We ran transition-state theory on ωB97M-V//r2SCAN+rVV10 on the reaction O-H* + O-VOCl2* → (O)2VOCl* + HCl (later ligand exchange; following O-H* + VOCl3 → O-VOCl2* + HCl; the grafted V is bonded to one O of the surface) on amorphous SiO2 with 4.1 OH/nm² (lateral cell area of 1.45 nm²) (remark: r2SCAN+rVV10 missed its lab check on barriers; one patch of a glass that a learned potential made) and found that its base-10 logarithm of the rate constant (s⁻¹) at 100 °C, with the start of the path as the reference state is 2.2, its base-10 logarithm of the rate constant (s⁻¹) at 200 °C, with the start of the path as the reference state is 4.2, its base-10 logarithm of the rate constant (s⁻¹) at 300 °C, with the start of the path as the reference state is 5.4 and its base-10 logarithm of the rate constant (s⁻¹) at 400 °C, with the start of the path as the reference state is 6.3.